Computed values

orthorhombic BaZrGe₂ [Pmn2₁, no. 31], uniaxial strain ∥ [010]: -2%
functional: DFT (LDA)
longest distance from Ge to its first shell of neighbours: 3.212 Å
mean transverse strain: 0.646 %

orthorhombic In₃Ga₂P₃As₂ [Imm2, no. 44]
functional: DFT (LDA)
hole mass (harmonic mean over directions): 0.079 m_e

trigonal ZrMoN₂ [P3̄m1, no. 164]
functional: DFT-PBEsol
density of states within about 0.2 eV of the Fermi level: 0.312 states/eV per atom
mean Fermi velocity: 3.639 10⁵ m/s

trigonal Ge₂Ga₂Te₅ [P3̄m1, no. 164], at 1 GPa
functional: DFT (LDA)
density of states at the Fermi level: 0.400 states/eV per atom